First-principles data

Task: estimate the r²SCAN result for GB diffusion of Zn in fcc Cu, Σ9 (221)[1-10] symmetric tilt boundary (remark: this method missed its lab check).
Answer: substitutional zinc energy relative to the most stable zinc state there 0.00 eV, energy of the Zn–vacancy complex on Cu sites above the most stable Zn configuration there 0.51 eV and relative energy of the Zn interstitial or interstitialcy, referenced to the most stable Zn state there 0.95 eV

Q: What does r²SCAN give for Cd on Al's site in alpha-Al2O3 (R-3c) (in its lowest form at each charge) (remark: the supercell may bias an open shell's anisotropy; not checked against measurements)?
A: The algebraically smallest eigenvalue of Pij, the elastic dipole tensor, in the +1 charge state with EF at the valence-band edge (positive if the crystal expands) is 15.2 eV, the elastic dipole P_mid (intermediate eigenvalue, positive for outward expansion of the crystal), charge +1, EF = VBM is 15.2 eV and the largest eigenvalue of the defect force-dipole tensor at charge +1, with the Fermi level at the valence band edge (positive when the defect expands the lattice) is 21.1 eV.

Q: What does transition-state theory on optB88-vdW//r2SCAN+rVV10 give for the reaction MoO2Cl2 → MoO2Cl* + Cl* at a full inhibitor layer of phenol (bound by phenol → C6H5O* + ½ H2; 2.6 per nm²) on clean Mo(110) (in-plane cell area 1.54 nm², pressure of the gas 10 Pa) (remark: not checked against measurements; from a constrained structure, not a true saddle; with estimated vibrations)?
A: The log10(k/s⁻¹) from the adsorbed state at 400 °C is 6.0.

Q: What does r2SCAN with a full core hole give for an O atom (neighbours Ga at 1.85 Å (which has 4 O), Zn at 1.87 Å (3 O), Zn at 1.99 Å (4 O)) in amorphous InGaZnO4 of low density (5.24 g/cm³) (defect-free, quenched sample 3, 1 eV broadening, energy scale calibrated to ZnO's measured peak) (remark: such values missed their lab check; a learned potential made the glass)?
A: The O K-edge onset energy (σ = 0.25 Mb) is 532.04 eV, the E_centroid (O K-edge XAS, 528–548 eV) is 538.65 eV, the O K-edge XAS peak position (1st of 2 peaks) is 535.2 eV and the O K-edge XAS peak position (peak 2 of 2) is 539.1 eV.

Task: estimate the rev-vdW-DF2 result for the band of the symmetric N-H stretch of hydrogen-bonded NH2 bonded to two Si (one mode per cell) at the reacting site after the step N-MoF5* + NH3 → N-MoF4(NH2)* + HF (earlier: MoF6 binds at N-H and loses F as HF; one surface proton had also moved) on β-Si3N4(0001) with 6.0 NH2/nm² and 6.0 NH/nm² (slab model with a cell area of 1.5 nm²) (remark: the product may have lower forms).
Answer: mean length of the bonds involved in the stretch 1.055 Å

Q: What does binary-encounter-Bethe (BEB) theory on Hartree-Fock orbitals with an ωB97M-V threshold give for gaseous BHI (name: hydridoiodoboron) (remark: not checked against measurements)?
A: The peak electron-impact total ionization cross section (TICS) is 7.75 Å² and the electron energy at the peak of the ionisation cross section is 56 eV.

Q: What does GGA-PBEsol give for the Σ31 (651)[-111] symmetric tilt grain boundary in bcc Nb (remark: the same calculation in r2SCAN missed its lab check; may depend on the cell's size)?
A: The EGB is 0.895 J m-2.

Q: What does HSE06+rVV10 on r2SCAN+rVV10 geometries give for single Pt atom on suspended single-layer 1T-HfS2 with one V_S in the top face (remark: the same calculation in r2SCAN+rVV10 missed its lab check)?
A: The binding energy at the global-minimum site with respect to the free atom, positive if bound is 7.33 eV, the relative energy of the permeation transition state (reference: isolated atom) is -4.36 eV, the ΔE at the most stable site, relative to an adatom on the defect-free sheet is -2.84 eV and the energy change from an adatom on the pristine sheet to the transition state for crossing the sheet is 0.13 eV.

Task: estimate the ωB97M-V//ωB97X-D3(BJ) result for gaseous InH(tBu) (name: (tert-butyl)hydridoindium) (remark: not checked against measurements).
Answer: adiabatic EA 1.41 eV

Q: What does RPBE + dilute-defect thermodynamics give for a vacant aluminum site in Mo3Al8 (C2/m) (the 4i Al position whose shortest interatomic distance is 2.55 Å, to Mo, lattice parameter β = 101°) (remark: not checked against measurements)?
A: The effective defect formation energy in the stoichiometric compound at low temperature is 1.74 eV.

Task: estimate the rev-vdW-DF2 result for the WCl3 adsorbate on W(110) (remark: some starts fell apart, so it may be short-lived).
Answer: adsorption-induced change in zero-point energy 0.04 eV, net Bader charge of the adsorbate -0.77 e, adsorbate-induced work function change, one adsorbate per 1.14 nm² 0.50 eV and highest unscaled harmonic adsorbate frequency ω_max 328 cm^-1

Q: What does optB88-vdW//rev-vdW-DF2 give for SiH3N(C(CH3)(NCH(CH3)2))(CH(CH3)2)* → iPr-amd* + SiH3* on the Si-terminated NiSi2(111) surface (iPr-amd: N,N'-diisopropylacetamidinate) (remark: not checked against measurements)?
A: The ΔrE for separately adsorbed species is -1.03 eV.

Q: What does HSE06-D3(BJ)//r2SCAN+rVV10 give for the reaction O-H* + GeMe4 → O-GeMe3* + CH4 (first ligand exchange) on α-cristobalite SiO2(101) surface with 4.9 single silanol groups/nm² (computational cell spanning 1.63 nm^2)?
A: The vacuum-aligned lowest empty level of the slab after reaction and purge of any gaseous product is -1.11 eV.

Q: What does PBE0-D3(BJ)/SMD//B3LYP-D4 give for the aqueous cleavage of the B-O bond of [B(OH)F2-OSiH3]⁻ (a cluster model of borosilicate glass) by acid hydrolysis with H3O⁺ (extra explicit H2O: 3, etchant: 1 mol/L, mechanism: dissociative) (remark: this method missed its lab check; the change with temperature is unreliable; rough, as its top isn't a saddle)?
A: The lg(k/s⁻¹) per bond from Eyring theory at 80 °C and c(etchant) = 1 mol/L is 3.6 and the lg(k/s⁻¹) per bond from Eyring theory at 160 °C and c(etchant) = 1 mol/L is 3.7.

Task: estimate the GGA-PBEsol result for a chromium substitutional on molybdenum in alpha-MoSi2 (remark: not checked against measurements).
Answer: Ω_rel -4.3 Å^3, slope of the defect formation energy versus biaxial strain in the (001) plane (tensile positive) 89 meV/% and strain derivative of the defect formation energy under uniaxial tension along [100] 33 meV/%

Q: What does harmonic transition-state theory on optB88-vdW//rev-vdW-DF2 give for the reaction RuO(CH2CHCHCH2)* → RuO* + CH2CHCHCH2* on Ru(10-15) (remark: the same calculation in rev-vdW-DF2 missed its lab check on barriers; a bond is so stretched that an adsorbate may be little more than its pieces; the path may not begin at the reactant's pose; no saddle, as the path falls straight to the products)?
A: The log₁₀ of the forward rate constant kf (s⁻¹) at 200 °C is 10.3, the log₁₀ of the forward rate constant kf (s⁻¹) at 300 °C is 10.6 and the log₁₀ of the forward rate constant kf (s⁻¹) at 400 °C is 10.8.